Calculated properties

| crystal | case | functional | remark | result |
|---|---|---|---|---|
| the reaction Si(CH3)2(CHCH2)* → Si(CH3)(CHCH2)* + CH3* on Cu(111) | - | optB88-vdW//rev-vdW-DF2 | the same calculation in rev-vdW-DF2 missed its lab check | activation barrier from the adsorbed reactant 1.48 eV |
| amorphous In-Ga-Zn-O (In:Ga:Zn = 3:1:1) | O atom (bonded to 1 In, 1 Ga and 1 Zn; 2.83 Å from the defect) at interstitial H (charge -1; as a hydroxyl; nearest metals Zn at 2.3 Å, Zn at 2.4 Å, Ga at 2.5 Å, Ga at 2.6 Å and In at 2.6 Å) | LAK on r2SCAN geometries | such values missed their lab check; a learned potential made the glass; it may ionize in a larger cell; metals trap two of the electrons, and in HSE06 such forms are almost never as stable as charge +1 | quadrupole coupling C_Q of ¹⁷O 4.27 MHz |
| regular Si-Si bond near the Si4O5N2/Si(001) interface | 1.0 Å into the Si from interface 1, total charge +1, reaction: among the atoms of Si-H-Si, a step that breaks Si-H and Si-H and forms Si-Si and O-H | hybrid DFT (HSE06) | one path at one site in one model; a more direct path may be much lower; the products have a lower arrangement; not checked against measurements | reverse barrier 0.72 eV |
| antipolar orthorhombic Pbca HfO2 with a calcium cation fraction of 3.12% and a compensating oxygen-vacancy concentration of 1.56% of O sites | clamped to the polar phase's (001) plane at +3% biaxial strain, in its own lowest orientation, one quasi-random Hf31CaO63 cell | r2SCAN+rVV10 | - | effective coordination number of Ca 6.0; mean bond length of Ca 2.341 Å; effective coordination number of Hf 6.7; mean bond length of Hf 2.147 Å; effective coordination number of O 3.4; mean bond length of O 2.148 Å |